Computed values

PET-MAD-S 1.6 (machine-learned potential) run on ZrPbO3 in Amm2, #38, +3% (100) biaxial strain (remark: without LO-TO splitting) finished: highest-frequency Γ mode without LO–TO splitting = 554 1/cm
PET-OMat-S+D3(BJ) (machine-learned potential) run on MgSe2O5 in C2/c, -2.4% uniaxial strain along [001] finished: atomic volume = 13.3 Å³/atom